Calculated properties

TlLuTe2 in R-3m, #166
functional: r²SCAN+rVV10
volume: 33.0 Å³/atom

CaZrO3 in R3c
functional: HSE06
calculated band gap: 6.09 eV

Ta3Al2N in P4_132, #213, (520) face
functional: r2SCAN
work function: 3.97 eV

GeAsTe3 in R-3, #148
functional: r²SCAN+rVV10
binding energy of a hydrogen-like acceptor: 4.8 meV
orbital radius of a hydrogen-like acceptor: 33.9 Å
binding energy of a hydrogen-like donor: 0.9 meV
orbital radius of a hydrogen-like donor: 205.2 Å
static permittivity that screens a point charge: 42.9

Ag16Cu8RhO4(PO4)7 in P1, #1
functional: r2SCAN
density: 6.22 g/cm³
energy above competing phases: 106 meV/atom
cohesive energy: 4.21 eV/atom

Al4As3N in P-43m
functional: HSE06
calculated least direct gap: 0.68 eV
calculated band gap with spin-orbit coupling: 0.66 eV

TiW7 in P4/mmm, #123
functional: r²SCAN+rVV10
calculated band gap: 0.00 eV

Ba3Pb2MgO8 in Pm, #6, neutral Pb vacancy (V_Pb), Pb-rich limit
functional: r2SCAN
formation energy: 5.76 eV